| Crystal | Space group | Case | Functional | Remark | Change in defect formation energy at -1.5% volumetric strain under hydrostatic deformation, charge state -1, Fermi level at the VBM [meV] | Change in defect formation energy at +1.5% volumetric strain under hydrostatic deformation, charge state -1, Fermi level at the VBM [meV] | Formation energy at -2% (001) biaxial strain relative to the unstrained crystal, charge state -1, Fermi level at the valence band maximum [meV] | Formation energy at +2% (001) biaxial strain relative to the unstrained crystal, charge state -1, Fermi level at the valence band maximum [meV] | Strain-induced shift in formation energy for charge state q = -1 with EF at the valence band maximum, uniaxial stress along [100], ε = -1% [meV] | Strain-induced shift in formation energy for charge state q = -1 with EF at the valence band maximum, uniaxial stress along [100], ε = +1% [meV] |
|---|---|---|---|---|---|---|---|---|---|---|
| theta-Al2O3 | C2/m, monoclinic | F_O-F_O complex, ground-state configuration in each charge state | DFT-HSE06 | the supercell may bias an open shell's anisotropy; not checked against measurements | 172 | -172 | 104 | -129 | 32 | -30 |